Computed values

Recoil-free γ-ray resonance absorption by antimony-121 in Ba$_2$Sc$_2$Sb$_2$S [No. 139] was studied in r²SCAN+rVV10, where its chemical isomer shift of antimony with respect to InSb equals 1.35 mm/s, its quadrupole coupling eQV_zz at the Sb site equals 0.35 mm/s, its EFG tensor eigenvalue V$_{zz}$ for Sb equals -0.80 ×10²¹ V/m² and its electric field gradient asymmetry η at the antimony nucleus equals 0.00.

Within r2SCAN, recoil-free γ-ray resonance absorption by antimony-121 in Zr$_8$Sb (zirconium antimonide) [No. 139] is found to have a chemical isomer shift of antimony with respect to InSb of 2.30 mm/s, a quadrupole coupling eQV_zz at the Sb site of 1.52 mm/s, an EFG tensor eigenvalue V$_{zz}$ for Sb of -3.48 ×10²¹ V/m² and an electric field gradient asymmetry η at the antimony nucleus of 0.00.

Recoil-free γ-ray resonance absorption by antimony-121 in SnSbF$_5$ [No. 9] was studied in r2SCAN, where its chemical isomer shift of antimony with respect to InSb equals -6.92 mm/s, its quadrupole coupling eQV_zz at the Sb site equals 16.89 mm/s, its EFG tensor eigenvalue V$_{zz}$ for Sb equals -38.5 ×10²¹ V/m² and its electric field gradient asymmetry η at the antimony nucleus equals 0.26.

Recoil-free γ-ray resonance absorption by antimony-121 in La$_3$SbS$_2$ [No. 71] was studied in r²SCAN+rVV10, where its chemical isomer shift of antimony with respect to InSb equals 1.09 mm/s, its quadrupole coupling eQV_zz at the Sb site equals -0.57 mm/s, its EFG tensor eigenvalue V$_{zz}$ for Sb equals 1.31 ×10²¹ V/m² and its electric field gradient asymmetry η at the antimony nucleus equals 0.28.

The 121Sb Mössbauer spectrum of CsTlSbF5 [Cmcm] was studied in r2SCAN, where its chemical isomer shift of antimony with respect to InSb equals -4.27 mm/s, its quadrupole coupling eQV_zz at the Sb site equals 14.04 mm/s, its EFG tensor eigenvalue V$_{zz}$ for Sb equals -32.0 ×10²¹ V/m² and its electric field gradient asymmetry η at the antimony nucleus equals 0.12.

Within r2SCAN, recoil-free γ-ray resonance absorption by antimony-121 in Ni$_3$Sb$_4$O$_6$F$_6$ [No. 217] is found to have a chemical isomer shift of antimony with respect to InSb of -4.70 mm/s, a quadrupole coupling eQV_zz at the Sb site of 17.08 mm/s, an EFG tensor eigenvalue V$_{zz}$ for Sb of -39.0 ×10²¹ V/m² and an electric field gradient asymmetry η at the antimony nucleus of 0.00.

Recoil-free γ-ray resonance absorption by antimony-121 in Ti$_5$PtSb$_2$ (titanium platinum antimonide) [No. 140] was studied in r2SCAN, where its chemical isomer shift of antimony with respect to InSb equals 2.21 mm/s, its quadrupole coupling eQV_zz at the Sb site equals -6.09 mm/s, its EFG tensor eigenvalue V$_{zz}$ for Sb equals 13.9 ×10²¹ V/m² and its electric field gradient asymmetry η at the antimony nucleus equals 0.66.

The 121Sb Mössbauer spectrum of SbO2F [Pnna] was studied in r2SCAN, where its chemical isomer shift of antimony with respect to InSb equals 6.90 mm/s, its quadrupole coupling eQV_zz at the Sb site equals 10.74 mm/s, its EFG tensor eigenvalue V$_{zz}$ for Sb equals -24.5 ×10²¹ V/m² and its electric field gradient asymmetry η at the antimony nucleus equals 0.49.